PBEsol on HSE06 geometries gives O on N's site next to Si on B's site in BN (F-43m) (charge +1, spin 1/2, about Cs symmetry, nucleus: B with 4 N at 1.55 to 1.57 Å, 2.39 Å from the atom with the most spin, mean of 2 alike) (remark: this charge is never the stable one) a ¹¹B Fermi contact term A_iso of 14.3 MHz, a dipolar hyperfine coupling T of ¹¹B (A∥ = a_iso + 2T) of 1.68 MHz and a spin-up minus spin-down electron count in the atom's Voronoi cell of 0.020 electrons.